C4NbSiTi2 (space group #156); TM (remark: doubtful: it includes the strain energy of another functional's geometry); energy of formation -0.08 eV/atom
potassium gallium telluride KGaTe2 (space group #140); SCAN (remark: doubtful: it includes the strain energy of another functional's geometry); energy of formation -0.77 eV/atom